According to SevenNet-l3i5 (machine-learned potential), orthorhombic In3Rh3Nb3LiNa2 (Imm2) (remark: doubtful: it relaxed to a cell whose proportions differ from the given one's by over 8%) has a shear modulus (Hill average) of 25.95 GPa, a Young's modulus (Hill average) of 72.08 GPa, a highest zone-centre vibration of the computed cell of 455.4 cm⁻¹, an energy of mixing from LiNbRhIn and NaNbRhIn in the F-43m structure of -18.38 meV/atom, a Poisson's ratio (Hill average) of 0.389 and a longitudinal speed of sound in a polycrystal of 4.250 km/s.
At the MACE-MPA-0 (machine-learned potential) level, Ta3NbRu4 (I4/mmm) shows a shear modulus (Hill average) of 61.00 GPa, a Young's modulus (Hill average) of 167.3 GPa, a highest zone-centre vibration of the computed cell of 205.3 cm⁻¹, a Poisson's ratio (Hill average) of 0.371, a longitudinal speed of sound in a polycrystal of 4.709 km/s and a transverse speed of sound in a polycrystal of 2.129 km/s.